Q: What does HSE06 hybrid DFT give for cubic double perovskite barium zinc tungstate?
A: The formation energy is -2.50 eV/atom.

Q: What does r2SCAN meta-GGA give for VNiSb [P6$_{3}$/mmc, hexagonal]?
A: The largest atomic moment is 2.14 μB, the magnetisation is 0.00 T, the size of the spin polarisation at Fermi level is 0.0 % and the lead of parallel spins over the best other order is -161 meV per magnetic atom.